Computed values

DFT (LDA) run on ScBiO2S (space group P-6m2), neutral Sc-on-Bi antisite defect (Sc_Bi), 30-atom cell, from the pure elements (remark: doubtful: it includes the strain energy of another functional's geometry) finished: ΔE_f = -5.71 eV
DFT-PBEsol run on C14 ZrMn2 finished: lattice parameter a = 4.857 angstrom, c lattice constant = 8.096 angstrom, crystallographic density D_x = 8.075 g/cc, mean nearest-neighbour (NN) spacing = 2.556 angstrom, average distance d_avg from Mn to the 6 nearest atoms = 2.453 angstrom; vs lab value: a = 5.039, c = 8.279 Å (MgZn2 type (C14))
DFT-PBEsol run on W4Mo (0001) surface (space group R-3m), 18.2 Å film finished: work function Φ = 4.21 eV
DFT (LDA) run on rock-salt ZrN (space group Fm-3m), neutral Zr vacancy, 32-atom cell, N-rich (remark: doubtful: it includes the strain energy of another functional's geometry) finished: ΔE_f = -0.22 eV